the gas-phase ligand exchange Sn(CH3)4 + Si2H6 → SnH(CH3)3 + CH3SiH2SiH3 was studied in ωB97X-D3(BJ), where its activation entropy at 298 K and 1 bar (from separated reactants, singlet path) equals -156.3 J/(mol K) and its zero-point contribution to the activation enthalpy (from separated reactants, singlet path) equals 5.2 kJ/mol.